Simulation summary

Task: estimate the HSE06 (partly with r²SCAN force constants) + T-matrix and Boltzmann transport result for H_i in diamond cubic elemental silicon (Fd-3m, cubic) (charge state -1, free-carrier scattering neglected) (remark: the same calculation in r2SCAN missed its lab check on dopants that give free carriers; from a small supercell, whose images affect the defect strongly).
Answer: lattice thermal conductivity at 300 K (1e17 defects/cm³) 174 W/(m K), lattice thermal conductivity at 300 K (1e18 defects/cm³) 173 W/(m K), lattice thermal conductivity at 300 K (1e19 defects/cm³) 165 W/(m K), lattice thermal conductivity at 300 K (1e20 defects/cm³) 130 W/(m K) and lattice thermal conductivity at 300 K (1e21 defects/cm³) 75.1 W/(m K)

Task: estimate the r²SCAN on HSE06 geometries result for N on O's site next to a vacancy of Al in α-Al2O3 (R-3c) (charge -3, spin 1/2, about C1 symmetry, nucleus: O with 3 Al at 1.76 to 1.85 Å, 2.7 Å from the atom with the most spin) (remark: in a test radical the isotropic part was over 25% off the all-electron value).
Answer: isotropic ¹⁷O hyperfine coupling a -9.23 MHz and axial ¹⁷O hyperfine coupling b (A∥ = a + 2b) -3.16 MHz

Q: What does r2SCAN meta-GGA give for an O atom (neighbours Zn at 2.04 Å (which has 4 O), Zn at 2.07 Å (5 O), In at 2.13 Å (5 O), In at 2.13 Å (6 O); 2.55 Å from the defect) at interstitial H (charge 0; as H on metal; nearest metals Zn at 1.7 Å, In at 2.4 Å, Ga at 2.5 Å, Ga at 2.6 Å and In at 3.0 Å) in amorphous InGaZnO4 (cooled at 3 K/ps) (remark: a learned potential made the glass; this form is never the stable one in HSE06)?
A: The net s spin on the atom (in its PAW sphere) is 0.002 electrons and the net p spin on the atom (in its PAW sphere) is 0.047 electrons.

Task: estimate the DD-r²SCAN result for the (La_Hf + H_i) complex in monoclinic hafnium(IV) oxide (P21/c, monoclinic) (overall spin moment 1 μB when the defect charge is +1, 0 μB when it is 0, metastable arrangement when it is 0).
Answer: transition level above valence band (+1/0) 1.01 eV and transition level below conduction band (+1/0) 5.57 eV

Q: What does PBEsol (partly with r²SCAN force constants) + T-matrix and Boltzmann transport give for P_Sb in cubic aluminium antimonide (1e20 neutral defects per cm³ at 300 K, in the relaxation time approximation) (remark: the same calculation in r2SCAN missed its lab check)?
A: The phonon frequency (below which 50% of the heat is carried) is 1.1 THz and the phonon mean free path (below which 50% of the heat is carried) is 640 nm.

Task: estimate the ωB97M-V/SMD//B3LYP-D4 with no outer waters result for aqueous-phase [Sc(NH3)(H2O)7]3+ (singlet, square-antiprismatic coordination).
Answer: intrinsic atomic orbital charge on Sc 1.50 e, intrinsic atomic orbital charge on the ammonia ligand 0.23 e, mean intrinsic atomic orbital charge per water ligand 0.18 e and intrinsic atomic orbital charge on the most positive H 0.439 e

Task: estimate the r2SCAN meta-GGA result for a Ga atom (bonded to 4 O; to 5 O without the defect; 2.90 Å from the defect) at an O vacancy holding one H (charge -1; as H on metal; the missing O was bonded to 1 In and 2 Ga; nearest metals In at 1.6 Å, Ga at 1.7 Å, Ga at 2.0 Å, Zn at 3.4 Å and In at 3.8 Å) in amorphous mixed oxide of indium, gallium and zinc in the atomic proportions 1:2:1 (remark: not checked against measurements; a learned potential made the glass; metals trap two of the electrons, and in HSE06 such forms are almost never as stable as charge +1; without the cell's charged background, about 0.2 eV higher per unit of positive charge; with the core hole its sign may differ).
Answer: initial-state Ga 1s binding-energy shift (relative to its element's mean in the defect-free film) -0.39 eV and initial-state Ga 1s binding-energy shift (relative to the same atom without the defect) -0.09 eV

Q: What does r²SCAN with HSE06 band edges give for Pb_Al in wurtzite aluminium nitride (P63mc, hexagonal) (μ_i = μ_i(pure element) for every species) (remark: not checked against measurements)?
A: The formation energy with Fermi level in mid gap is 6.59 eV and the most stable charge with Fermi level in mid gap is 1 e.

Task: estimate the RPBE on r²SCAN geometries result for Al diffusion via vacancies in TaB2 (tantalum diboride) (P6/mmm, hexagonal) (Ta-site substitutional–vacancy pair, vacancy also on the Ta site) (remark: the same calculation in r2SCAN missed its lab check).
Answer: activation energy of diffusion at a fixed vacancy concentration 4.88 eV

Q: What does r²SCAN+rVV10 give for H/ML-MoS2 at 11.5 H per nm² (lateral cell area of 1.40 nm²) (remark: a rebuilt layer, which a real surface needn't reach)?
A: The number of broken back bonds in the cell is 9.

Task: estimate the ωB97X-D3(BJ) result for the protolytic elimination of CH4 from AlH(CH3)2 + HI to form AlH(CH3)I in the gas phase.
Answer: reaction entropy at 298 K and 1 bar -8.7 J/(mol K) and zero-point contribution to the reaction enthalpy 14.0 kJ/mol

Q: What does r2SCAN meta-GGA give for polar o-ZrO2 co-doped on the cation sublattice with Gd (3.12%) and Nb (3.12%) (zero pressure, one Zr30GdNbO64 SQS) (remark: not checked against measurements)?
A: The lattice constant a is 5.294 Å, the lattice constant b is 5.079 Å and the lattice constant c is 5.105 Å.

Q: What does PBE0-D3(BJ)//ωB97X-D3(BJ) give for the gas-phase dissociative electron attachment e⁻ + InMe2(iBu) → InMe(iBu)⁻ + CH3 (remark: not checked against measurements)?
A: The thermochemical threshold energy at 0 K is 1.38 eV.

Q: What does r²SCAN on r²SCAN+rVV10 geometries give for a surface Ir atom (bonded to 9 Ir, and to S of the adsorbate; 1.2 Å below the adsorbate-free surface's top heavy atom) beside intact adsorbed COS on (2×2) phase of fcc-site O on Ir(111) at 1/4 ML coverage (0.98 nm⁻² coverage) (remark: at best metastable, as a reacted form is lower)?
A: The Bader charge of Ir (ground state) is 0.03 e and the Bader charge of Ir (with the core hole, counting its charge) is -0.14 e.

Task: estimate the B2GP-PLYP-D3(BJ)//ωB97X-D3(BJ) result for gaseous BH2(AsH3) (name: (arsine)dihydridoboron) (remark: not checked against measurements).
Answer: anion vertical detachment energy (the anion is rearranged) 3.19 eV

Q: What does r²SCAN+rVV10 give for the reaction Co* + 2 HCl(g) + NH3(g) → CoCl2(NH3)(g) + H2(g) at the added Co atom (originally bonded to 3 Co) on adatom-bearing Co(0001) (lateral cell area of 1.31 nm²) (remark: not checked against measurements)?
A: The overall reaction energy per atom removed is -1.18 eV.